Simulation summary

Cu2ZrP2 in P-3m1 by r²SCAN => D(E) averaged from about 0.2 eV below to about 0.2 eV above E_F 0.122 states/eV per atom
RbCdInBr6 in P312 by PBEsol => electron effective mass m* 0.49 m_e